Computed values

Task: estimate the DFT-PBEsol result for Cu-site Zn (next to 6 Cu and 6 Ti) in Al2CuTi (R-3m, rhombohedral) (substitution level 1/8) (remark: doubtful: the average over energy may be far from the value at the Fermi level itself, and can even change the other way).
Answer: average DOS within approximately ±0.4 eV of the Fermi level 0.738 states/eV per atom

Q: What does r2SCAN+rVV10 give for a neutral Al vacancy defect (11-fold site) in Al4CoIr2 (R-3m, rhombohedral) (28 atoms per supercell)?
A: The average DOS within approximately ±0.4 eV of the Fermi level is 0.531 states/eV per atom.